Calculated properties

trigonal Pt2Nb3Ti4 [P-3m1] / OFR2 / electronic density of states near the Fermi level (within about 0.2 eV): 0.608 states/eV per atom
NbNiSi [P4/nmm], (100) surface, 3.5 Å film / HSE06 hybrid DFT / electronic density of states near the Fermi level (within about 0.2 eV): 0.502 states/eV per atom
LaSr2Te3, film, in (11-20) orientation,, t_film ≈ 9 Å, surface ∥ parent {110}_cubic / vdW-DF-cx / electronic density of states near the Fermi level (within about 0.2 eV): 0.327 states/eV per atom
Sc4FeCo3, (100) film, about 9 Å thick ({110} on the underlying cubic axes) / HSE06 hybrid DFT / electronic density of states near the Fermi level (within about 0.2 eV): 0.376 states/eV per atom / spin polarisation near the Fermi level: -33.46 % / maximum atom-resolved spin moment: 2.566 μ_B
MgNi4As2 [P42/mnm], (001) surface, 9.1 Å film / DFT (PBEsol) / electronic density of states near the Fermi level (within about 0.2 eV): 0.746 states/eV per atom
YMnFeSi2 [I-4m2], (100) surface, 3.8 Å film / DFT-LDA / electronic density of states near the Fermi level (within about 0.2 eV): 1.020 states/eV per atom / spin polarisation near the Fermi level: -29.64 % / maximum atom-resolved spin moment: 2.921 μ_B
orthorhombic Ni3RhSi2 [Pmc2_1], (010) slab, d_slab = 6.9 Å / HISS / electronic density of states near the Fermi level (within about 0.2 eV): 0.213 states/eV per atom
tetragonal Sn5Mo [I4/mcm], (100) slab, d_slab = 10.7 Å / DFT (PBEsol) / electronic density of states near the Fermi level (within about 0.2 eV): 0.609 states/eV per atom
RuNb2Te4, film, in (110) orientation,, thickness ≈ 11 Å, indices referred to the ordered cell / DFT (PBEsol) / electronic density of states near the Fermi level (within about 0.2 eV): 0.522 states/eV per atom
tetragonal AuNb8 [I4/mmm], (100) slab, d_slab = 4.8 Å / optB88-vdW / electronic density of states near the Fermi level (within about 0.2 eV): 1.000 states/eV per atom
hexagonal Al6Sc2Y [P6/mmm] / DFT (PBEsol) / electronic density of states near the Fermi level (within about 0.2 eV): 0.384 states/eV per atom / shear modulus (VRH average): 67.40 GPa / modulus of elasticity (Hill average): 159.5 GPa / elastic stiffness constant C11: 188.3 GPa / elastic stiffness constant C12: 51.25 GPa / elastic stiffness constant C13: 43.44 GPa
Sr2AgAl [P21/m], (010) surface, 7.0 Å film / r2SCAN meta-GGA / electronic density of states near the Fermi level (within about 0.2 eV): 0.661 states/eV per atom
AlPt2, film, in (100) orientation,, about 11 Å thick, with palladium in place of the outermost platinum / r2SCAN meta-GGA / electronic density of states near the Fermi level (within about 0.2 eV): 0.337 states/eV per atom
InCuAu, film, in (001) orientation,, about 14 Å thick, orientation given in the ordered crystal's axes, with aluminum in place of the outermost indium / DFT (PBEsol) (remark: doubtful) / electronic density of states near the Fermi level (within about 0.2 eV): 0.340 states/eV per atom
hexagonal Zr8Sc [P6/mmm], (10-10) slab, d_slab = 14.9 Å / r2SCAN meta-GGA / electronic density of states near the Fermi level (within about 0.2 eV): 1.115 states/eV per atom
TaNbMoP3 [Amm2], (010) surface, 8.1 Å film / HSE06 hybrid DFT (remark: doubtful: the cells may differ in a second way, such as a distortion that only some of them made, so their differences needn't come from the stated change) / electronic density of states near the Fermi level (within about 0.2 eV): 0.421 states/eV per atom
tetragonal Hf5N4 [I4/m], (100) slab, d_slab = 10.6 Å / r2SCAN+SOC / electronic density of states near the Fermi level (within about 0.2 eV): 0.466 states/eV per atom
bct Sn [I4/mmm] / r2SCAN+SOC / electronic density of states near the Fermi level (within about 0.2 eV): 0.508 states/eV per atom / average v_F: 15.74 10⁵ m/s
cubic InZnPtZr [F-43m], (110) slab, d_slab = 4.6 Å / HSE06 hybrid DFT / electronic density of states near the Fermi level (within about 0.2 eV): 0.720 states/eV per atom
tetragonal Al2Ag2Sr [I4/mmm], (100) slab, d_slab = 4.3 Å / r2SCAN+SOC (remark: doubtful) / electronic density of states near the Fermi level (within about 0.2 eV): 0.682 states/eV per atom
Bi2In3Ba2, film, in (100) orientation,, about 12 Å thick, orientation given in the ordered crystal's axes, with arsenic in place of the outermost bismuth / BEEF-vdW (remark: doubtful) / electronic density of states near the Fermi level (within about 0.2 eV): 0.406 states/eV per atom
Heusler AlPd2Ti [Fm-3m], (110) slab, d_slab = 19.7 Å / HSE06 hybrid DFT / electronic density of states near the Fermi level (within about 0.2 eV): 0.507 states/eV per atom
marcasite-type RuN2, (100) slab, d_slab = 4.1 Å / r2SCAN meta-GGA / electronic density of states near the Fermi level (within about 0.2 eV): 0.604 states/eV per atom
tetragonal GaAuMg6 [I4/mmm], (100) slab, d_slab = 7.4 Å / HSE06 hybrid DFT / electronic density of states near the Fermi level (within about 0.2 eV): 0.305 states/eV per atom
Y2IrSi2 [C2/m], (010) surface, 8.3 Å film / r2SCAN+SOC / electronic density of states near the Fermi level (within about 0.2 eV): 0.583 states/eV per atom
HfTa2MoC3 [R3m] / DFT (PBEsol) / electronic density of states near the Fermi level (within about 0.2 eV): 0.224 states/eV per atom / shear modulus (VRH average): 155.1 GPa / modulus of elasticity (Hill average): 394.1 GPa / elastic stiffness constant C11: 503.9 GPa / elastic stiffness constant C12: 174.9 GPa / elastic stiffness constant C13: 170.2 GPa
AuSn, film, in (110) orientation,, about 15 Å thick, with bismuth in place of the outermost tin / sX-LDA / electronic density of states near the Fermi level (within about 0.2 eV): 0.387 states/eV per atom
tetragonal RhMg2 [I4/mmm], (110) slab, d_slab = 6.7 Å / WC / electronic density of states near the Fermi level (within about 0.2 eV): 0.500 states/eV per atom
tetragonal RhMnSrGe2 [I-4m2], (100) slab, d_slab = 8.2 Å / HSE06 hybrid DFT / electronic density of states near the Fermi level (within about 0.2 eV): 0.363 states/eV per atom / spin polarisation near the Fermi level: 13.75 % / maximum atom-resolved spin moment: 3.984 μ_B
monoclinic Bi3Y6TeSe2 [C2/m], (010) slab, d_slab = 19.2 Å / DFT (PBEsol) / electronic density of states near the Fermi level (within about 0.2 eV): 0.501 states/eV per atom
monoclinic PtSnTaS6 [Cm] / DFT-LDA / electronic density of states near the Fermi level (within about 0.2 eV): 0.404 states/eV per atom
monoclinic AlIn2Sr2 [C2/m], (100) slab, d_slab = 10.4 Å / HSE12 / electronic density of states near the Fermi level (within about 0.2 eV): 0.626 states/eV per atom